Calculated properties

Q: What does r²SCAN give for a (101)-oriented HfTi2Ni4Sb4 surface (I-42m) (terminated by Sb over Ni and, on the other side, terminated by Ni over TiSb)?
A: The mean specific surface energy is 1.62 J/m^2 and the mean direction-averaged surface stress (tensile positive) is 1.1 N/m.

Task: estimate the r²SCAN result for Sr2AuN (Cmcm).
Answer: density of states at the Fermi level with spin-orbit coupling 0.07 per eV per atom

Q: What does r²SCAN give for C on O's site next to Y on Hf's site in monoclinic HfO2 (P21/c)?
A: The lowest energy found at a separation of 4.6 Å relative to the nearest-neighbor pair (charge state -3) is -0.51 eV and the lowest energy found at a separation of 4.92 Å relative to the nearest-neighbor pair (charge state -3) is -0.65 eV.

Task: estimate the r²SCAN result for a (001)-oriented LaCo2B2 surface (I4/mmm) (terminated by a half-occupied layer of La over B).
Answer: mean in-plane tensile surface stress 1.7 N/m

Q: What does r2SCAN with HSE06 band edges give for an As_Ga center in CuPt-ordered Ga2AsP (R3m) (site 3a at 0 0 0)?
A: The (2+/+) double donor level above the valence band is 0.59 eV, the (2+/+) double donor level below the conduction band is 1.26 eV, the (+/0) donor level above the valence band is 0.98 eV, the (+/0) donor level below the conduction band is 0.88 eV, the (0/−) acceptor level above the valence band is 1.82 eV and the (0/−) acceptor level below the conduction band is 0.04 eV.

Task: estimate the r²SCAN result for the (20-1) surface of KCr5S8 (C2/m) (ending in half a plane of K over CrS).
Answer: computed surface band gap 0.83 eV

Task: estimate the r²SCAN result for a (10-11)-oriented ScCrN2 surface (R-3m) (terminated by a half-occupied layer of Cr over N).
Answer: occupied surface-state energy relative to the VBM 0.21 eV, E_CBM − ESS (lowest unoccupied surface state) 0.35 eV and mean in-plane tensile surface stress -0.5 N/m

Q: What does HSE06 give for O vacancy in ZrGe2O6 (C2/c) (site 8f at 0.13 0.49 0.95) (remark: further charges may be stable)?
A: The (2+/0) transition level above the valence band is 3.10 eV, the (2+/0) transition level below the conduction band is 2.96 eV, the (0/2−) transition level above the valence band is 5.06 eV and the (0/2−) transition level below the conduction band is 0.99 eV.